Calculated properties

An O atom (bonded to 2 In, 1 Ga and 1 Zn; 2.73 Å from the defect) at an O vacancy (charge 0; the missing O was bonded to 1 In, 2 Ga and 1 Zn; nearest metals Ga at 1.5 Å, Ga at 1.7 Å, Zn at 2.2 Å, In at 2.4 Å and Ga at 3.5 Å) in amorphous InGaZnO4 was studied in LAK on r2SCAN geometries (remark: such values missed their lab check; a learned potential made the glass), where its electric quadrupole coupling constant C_Q of the O-17 nucleus equals -1.82 MHz. Within PBE0-D3(BJ)//ωB97X-D3(BJ), the gas-phase dissociative ionization e⁻ + Te(vinyl)Cl → Te(vinyl)⁺ + Cl + 2 e⁻ (remark: not checked against measurements) is found to have a thermochemical threshold at 0 K of 10.83 eV.